Calculated properties

Task: estimate the r2SCAN + spin-orbit coupling result for tantalum iridium gallium antimonide (Ta2Ir2GaSb) (I-42d).
Answer: valence-band spin splitting 0.00 meV, spin-splitting parameter α of the valence band 0.12 eV Å and conduction band spin-splitting energy 0.00 meV

Task: estimate the r2SCAN + spin-orbit coupling result for C13H10N2O4 (P-1).
Answer: valence-band spin splitting 0.00 meV, spin-splitting parameter α of the valence band 0.00 eV Å, conduction band spin-splitting energy 0.00 meV and conduction-band spin-splitting constant α 0.00 eV Å

Task: estimate the r2SCAN + spin-orbit coupling result for barium silver selenide (Ba2Ag8Se7) (Pmn21).
Answer: valence-band spin splitting 0.00 meV, spin-splitting parameter α of the valence band 0.06 eV Å and conduction band spin-splitting energy 0.00 meV

Task: estimate the r2SCAN + spin-orbit coupling result for Sr3SiAs4 (Pnma).
Answer: valence-band spin splitting 0.00 meV, spin-splitting parameter α of the valence band 0.00 eV Å, conduction band spin-splitting energy 0.00 meV and conduction-band spin-splitting constant α 0.00 eV Å

Task: estimate the r2SCAN + spin-orbit coupling result for Ba(IO3)2 (C2/c).
Answer: valence-band spin splitting 0.00 meV, spin-splitting parameter α of the valence band 0.00 eV Å, conduction band spin-splitting energy 0.00 meV and conduction-band spin-splitting constant α 0.00 eV Å

Task: estimate the r2SCAN + spin-orbit coupling result for cesium lithium tin selenide (CsLiSnSe2) (C2/m).
Answer: valence-band spin splitting 0.00 meV, spin-splitting parameter α of the valence band 0.00 eV Å, conduction band spin-splitting energy 0.00 meV and conduction-band spin-splitting constant α 0.00 eV Å

Task: estimate the r2SCAN + spin-orbit coupling result for La3AgSiS7 (P63).
Answer: valence-band spin splitting 26 meV and conduction band spin-splitting energy 0.00 meV

Task: estimate the r2SCAN + spin-orbit coupling result for rubidium thallium chloride (RbTlCl3) (R-3).
Answer: valence-band spin splitting 0.00 meV, spin-splitting parameter α of the valence band 0.00 eV Å, conduction band spin-splitting energy 0.00 meV and conduction-band spin-splitting constant α 0.00 eV Å

Q: What does r2SCAN + spin-orbit coupling give for potassium thallium yttrium fluoride (K2TlYF6) (R3)?
A: The valence-band spin splitting is 0.00 meV, the conduction band spin-splitting energy is 6 meV and the conduction-band spin-splitting constant α is 0.14 eV Å.

Q: What does r2SCAN + spin-orbit coupling give for monoclinic L-histidine (C6H9N3O2)?
A: The valence-band spin splitting is 0.00 meV and the conduction band spin-splitting energy is 0.00 meV.

Task: estimate the r2SCAN + spin-orbit coupling result for Cs3(B12H12)Cl (R-3m).
Answer: valence-band spin splitting 0.00 meV, spin-splitting parameter α of the valence band 0.00 eV Å, conduction band spin-splitting energy 0.00 meV and conduction-band spin-splitting constant α 0.00 eV Å

Task: estimate the r2SCAN + spin-orbit coupling result for C14H16O5 (P-1).
Answer: valence-band spin splitting 0.00 meV, spin-splitting parameter α of the valence band 0.00 eV Å, conduction band spin-splitting energy 0.00 meV and conduction-band spin-splitting constant α 0.00 eV Å

Q: What does r2SCAN + spin-orbit coupling give for lithium thallium iodide (Li3Tl2I5) (C2/m)?
A: The valence-band spin splitting is 0.00 meV, the spin-splitting parameter α of the valence band is 0.00 eV Å, the conduction band spin-splitting energy is 0.00 meV and the conduction-band spin-splitting constant α is 0.00 eV Å.

Task: estimate the r2SCAN + spin-orbit coupling result for strontium hafnium oxide (SrHf7O15) (P-1).
Answer: valence-band spin splitting 0.00 meV, spin-splitting parameter α of the valence band 0.00 eV Å, conduction band spin-splitting energy 0.00 meV and conduction-band spin-splitting constant α 0.00 eV Å

Task: estimate the r2SCAN + spin-orbit coupling result for InSe2O5F (C2221).
Answer: valence-band spin splitting 0.00 meV, conduction band spin-splitting energy 0.00 meV and conduction-band spin-splitting constant α 0.08 eV Å

Q: What does r2SCAN + spin-orbit coupling give for strontium copper fluoride (Sr2CuF7) (C2/c)?
A: The valence-band spin splitting is 0.00 meV, the spin-splitting parameter α of the valence band is 0.00 eV Å, the conduction band spin-splitting energy is 0.00 meV and the conduction-band spin-splitting constant α is 0.00 eV Å.

Q: What does r2SCAN + spin-orbit coupling give for RaCN2 (R-3m)?
A: The valence-band spin splitting is 0.00 meV, the spin-splitting parameter α of the valence band is 0.00 eV Å, the conduction band spin-splitting energy is 0.00 meV and the conduction-band spin-splitting constant α is 0.00 eV Å.

Q: What does r2SCAN + spin-orbit coupling give for NaH2Cl3 (P21/m)?
A: The valence-band spin splitting is 0.00 meV, the spin-splitting parameter α of the valence band is 0.00 eV Å, the conduction band spin-splitting energy is 0.00 meV and the conduction-band spin-splitting constant α is 0.00 eV Å.

Q: What does r2SCAN + spin-orbit coupling give for K2Mo2O5(C2O4)2·2H2O (P21/c)?
A: The valence-band spin splitting is 0.00 meV, the spin-splitting parameter α of the valence band is 0.00 eV Å, the conduction band spin-splitting energy is 0.00 meV and the conduction-band spin-splitting constant α is 0.00 eV Å.

Q: What does r2SCAN + spin-orbit coupling give for sodium actinium sulfide (NaAcS2) (I41/amd)?
A: The valence-band spin splitting is 0.00 meV, the spin-splitting parameter α of the valence band is 0.00 eV Å, the conduction band spin-splitting energy is 0.00 meV and the conduction-band spin-splitting constant α is 0.00 eV Å.

Task: estimate the r2SCAN + spin-orbit coupling result for RbAgZrTe2S (P21/m).
Answer: valence-band spin splitting 0.00 meV, spin-splitting parameter α of the valence band 0.00 eV Å, conduction band spin-splitting energy 0.00 meV and conduction-band spin-splitting constant α 0.00 eV Å

Q: What does r2SCAN + spin-orbit coupling give for C4H6NO5Rh (P21/c)?
A: The valence-band spin splitting is 0.00 meV, the spin-splitting parameter α of the valence band is 0.00 eV Å, the conduction band spin-splitting energy is 0.00 meV and the conduction-band spin-splitting constant α is 0.00 eV Å.

Q: What does r2SCAN + spin-orbit coupling give for ScSbO4 (P21/c)?
A: The valence-band spin splitting is 0.00 meV, the spin-splitting parameter α of the valence band is 0.00 eV Å, the conduction band spin-splitting energy is 0.00 meV and the conduction-band spin-splitting constant α is 0.00 eV Å.

Task: estimate the r2SCAN + spin-orbit coupling result for C12N2Br2F8 (P21/c).
Answer: valence-band spin splitting 0.00 meV, spin-splitting parameter α of the valence band 0.00 eV Å, conduction band spin-splitting energy 0.00 meV and conduction-band spin-splitting constant α 0.00 eV Å

Task: estimate the r2SCAN + spin-orbit coupling result for Ba2Cu2Te2S (C2/m).
Answer: valence-band spin splitting 0.00 meV, spin-splitting parameter α of the valence band 0.00 eV Å, conduction band spin-splitting energy 0.00 meV and conduction-band spin-splitting constant α 0.00 eV Å

Q: What does r2SCAN + spin-orbit coupling give for La3NSe3 (P21/c)?
A: The valence-band spin splitting is 0.00 meV, the spin-splitting parameter α of the valence band is 0.00 eV Å, the conduction band spin-splitting energy is 0.00 meV and the conduction-band spin-splitting constant α is 0.00 eV Å.

Task: estimate the r2SCAN + spin-orbit coupling result for Sr2Al3O6F (P-1).
Answer: valence-band spin splitting 0.00 meV, spin-splitting parameter α of the valence band 0.00 eV Å, conduction band spin-splitting energy 0.00 meV and conduction-band spin-splitting constant α 0.00 eV Å

Task: estimate the r2SCAN + spin-orbit coupling result for rubidium mercury zirconium chloride (Rb2HgZrCl6) (R-3).
Answer: valence-band spin splitting 0.00 meV, spin-splitting parameter α of the valence band 0.00 eV Å, conduction band spin-splitting energy 0.00 meV and conduction-band spin-splitting constant α 0.00 eV Å

Task: estimate the r2SCAN + spin-orbit coupling result for K5O2Br (Cmcm).
Answer: valence-band spin splitting 0.00 meV, spin-splitting parameter α of the valence band 0.00 eV Å, conduction band spin-splitting energy 0.00 meV and conduction-band spin-splitting constant α 0.00 eV Å

Task: estimate the r2SCAN + spin-orbit coupling result for sodium copper titanium sulfide (Na3CuTi2S6) (C2/m).
Answer: valence-band spin splitting 0.00 meV, spin-splitting parameter α of the valence band 0.00 eV Å, conduction band spin-splitting energy 0.00 meV and conduction-band spin-splitting constant α 0.00 eV Å

Task: estimate the r2SCAN + spin-orbit coupling result for cesium lithium yttrium bromide (Cs2LiYBr6) (R-3m).
Answer: valence-band spin splitting 0.00 meV, spin-splitting parameter α of the valence band 0.00 eV Å, conduction band spin-splitting energy 0.00 meV and conduction-band spin-splitting constant α 0.00 eV Å

Task: estimate the r2SCAN + spin-orbit coupling result for CsC3ON3 (P21/c).
Answer: valence-band spin splitting 0.00 meV, spin-splitting parameter α of the valence band 0.00 eV Å, conduction band spin-splitting energy 0.00 meV and conduction-band spin-splitting constant α 0.00 eV Å